Formula, Symmetry, System, Functional, Remark, Electron affinity (EA) [eV], experiment
W2MoS6, Cm, "sheet, 3L", PBE+D3(BJ), doubtful, 4.16, -
rocksalt SrO(110) surface, -, 7.2 Å slab, PBEsol, -, 1.29, SrO (Fm-3m): electron affinity 1 eV
Zn5SSe2Te2(11-20) surface, R3m, 4.1 Å slab, AM05, -, 2.50, -
LaAgOS(100) surface, P4/nmm, 16.4 Å slab, PBE+D3(BJ), -, 2.89, -
Al5P3As2(11-20) surface, R3m, 5.9 Å slab, PBE, -, 5.29, -
Mg2SnBr6, -, "neutral Mg monovacancy in a sheet, 27-atom supercell", PBEsol+D3(BJ), -, 5.74, -
portlandite (CaH2O2), -, "sheet, 2L", r2SCAN+D3(BJ), -, 0.65, -
MgZnO2(11-20) surface, P3m1, 6.6 Å slab, HSE06@PBE, -, 3.37, -
rocksalt CdO(110) surface, -, 6.7 Å slab, HSE06, -, 5.08, -
GaAlB2N4, Cm, "(010) surface, 4.2 Å film", PBEsol, -, 4.01, -
beta-Si3N4(0001) surface, -, 7.3 Å slab, r2SCAN, -, 3.78, Si3N4 (amorphous): electron affinity 2.1 eV
Pb6S5Se(010) surface, C2/m, 18.9 Å slab, PBE, -, 3.90, -